First-principles data

With r2SCAN ΔSCF on r2SCAN+rVV10 geometries, we obtain for a surface Hf atom (bonded to 6 O and H; 0.9 Å below the adsorbate-free surface's top heavy atom; one of 2 alike) beside intact adsorbed trisilylamine on bare, unpassivated (-111) surface of the monoclinic polymorph of HfO2 (coverage 0.76 per nm²) (remark: its lab check passed, but had no case like this; its calibration, in a metal, may not carry over; at best metastable, as a reacted form is lower; less sure for a transition metal in a compound) a core-level Hf 4f7/2 binding energy (from the vacuum level of the adsorbate-free surface, calibrated to one measured line) of 21.63 eV.